DFT results

At the rev-vdW-DF2 with spin-orbit coupling level, a 5-layer stack of H-MoTe2 in AbA BcB AbA CaC AbA stacking (sites labeled bottom to top, uppercase for anions and lowercase for cations) (remark: not checked against measurements) shows a conduction band minimum relative to the vacuum above (at 0.63 of the way from Γ to K) of -4.155 eV, a share of the conduction band minimum on layer 1 from the bottom of 4 %, a share of the conduction band minimum on layer 2 from the bottom of 12 %, a share of the conduction band minimum on layer 3 from the bottom of 30 %, a share of the conduction band minimum on layer 4 from the bottom of 41 % and a share of the conduction band minimum on layer 5 from the bottom of 14 %.